Computed values

According to r²SCAN+U shifted to the HSE06 gap, NiMoF6 (R-3) has a RI at 589 nm (polarization ⊥ c) of 1.68 and a n (E ∥ c, λ = 589 nm) of 1.71.
At the r²SCAN+U level, ScTi2VO6 (P1) shows a bulk modulus B of 192 GPa.
According to DFT-r2SCAN, Sr2RhGa3 (P63/mmc) has a L* of 76, an a* coordinate in CIELAB color space of 0.00, a CIELAB b* (+ yellow, − blue) of 1 and a colour coordinate C* (CIELAB) of 1.
According to r²SCAN+rVV10 shifted to the HSE06 gap, ZnGa2Te2Se2 (P1) has a calculated offset of the absorption onset above the band gap of 0.13 eV, a threshold energy for direct absorption of 10 per micrometer of 2.84 eV, a direct-transition absorption coefficient α(589 nm) of 0.17 per μm and an ideal solar cell efficiency for a 0.5 μm thick absorber with direct absorption only of 17.3 %.
According to DFT-r2SCAN, Sr2PtN2 (I4/mmm) has a 5d-projected electron count per Pt site in the occupied bands of 8.4, a band center ε_5d − E_VBM of occupied Pt states of -3.66 eV, a 2p-projected electron count per N site in the occupied bands of 4.4 and a band center ε_2p − E_VBM of occupied N states of -2.79 eV.
At the r²SCAN+rVV10 level, Ba5BiAs2 (I4/mcm) shows a total spin moment M_spin with spin–orbit coupling (SOC) of 0.99 μB per formula unit.
At the DFT-r2SCAN level, La2Pt5B (I4mm) (remark: metallic, and in good metals electrons carry most of the heat) shows a bulk modulus divided by modulus of rigidity of 3.97, a longitudinal speed of sound of 3.79 km/s, a transverse sound velocity of 1.65 km/s, a vm of 1.86 km/s, a ΘD of 205 K and a lower limit of lattice thermal conductivity of 0.54 W/mK.
According to DFT-r2SCAN, Hf2AuAl2 (P4/mbm) has a hafnium 5d density of states at the Fermi energy per eV per hafnium atom of 0.42, a gold 5d density of states at the Fermi energy per eV per gold atom of 0.058 and an aluminum 3p density of states at the Fermi energy per eV per aluminum atom of 0.099.
According to DFT-HSE06, Y2W2O9 (P-1) has a calculated minimum direct energy gap of 4.48 eV, a calculated fundamental gap including spin–orbit effects of 4.46 eV and a calculated Eg^dir (with SOC) of 4.46 eV.
At the DFT-r2SCAN level, calcium copper selenite (C2/c) shows a shear modulus G of 27.0 GPa, a Young's modulus of 70.1 GPa, a Poisson ratio of 0.30, a volumetric mass density of 4.19 g/cm^3, an inverse volume compressibility of 53.1 GPa and a universal elastic anisotropy (AU) of 1.6.
At the r²SCAN shifted to the HSE06 gap level, GeNb2O6 (R3) shows a threshold energy for direct absorption of 1 per micrometer of 3.10 eV, a calculated offset of the absorption onset above the band gap of 0.05 eV, a threshold energy for direct absorption of 10 per micrometer of 4.29 eV, a direct-transition absorption coefficient α(589 nm) of 0.00 per μm and an ideal solar cell efficiency for a 0.5 μm thick absorber with direct absorption only of 2.0 %.
At the r²SCAN+U shifted to the HSE06 gap level, Ca2Fe3O8 (P-1) shows a calculated offset of the absorption onset above the band gap of 0.44 eV, a threshold energy for direct absorption of 10 per micrometer of 2.84 eV, a direct-transition absorption coefficient α(589 nm) of 0.00 per μm and an ideal solar cell efficiency for a 0.5 μm thick absorber with direct absorption only of 10.4 %.